DFT (PBEsol) run on tetragonal Ti9NbZn2 in #123, Mg atom occupying a Ti lattice site (site 2 of 4), 1 in every 18 substituted finished: ΔE_sub = 0.63 eV
r²SCAN+SOC run on orthorhombic HfWSi in #62, Au atom occupying a Hf lattice site, 1 in every 8 substituted (remark: doubtful: it includes the strain energy of another functional's geometry) finished: ΔE_sub = 3.21 eV
PET-MAD-S 1.6 (machine-learned potential) run on monoclinic Sn3Ge3Se4Te2 in #8, I atom occupying a Te lattice site (next to 4 Ge and 2 Sn), 1 in every 6 substituted finished: ΔE_sub = 0.29 eV
optPBE-vdW run on L12 TaCo3 in #221, Sn atom occupying a Ta lattice site, 1 in every 8 substituted finished: ΔE_sub = 1.68 eV